At the r²SCAN+rVV10 level, the originally adsorbate-free (001) facet of anatase TiO2 after an uptake of 10.9 HF per nm² (surface area of 1.28 nm² per cell) (remark: a rebuilt layer, which a real surface needn't reach; from a provisional projection; the starting surface has a lower form) shows an arithmetic mean of the F-Ti ICOHP over added F atoms bonded to 1 Ti of -5.41 eV and a mean ICOBI per F–Ti bond, added F with 1 Ti neighbours of 0.76.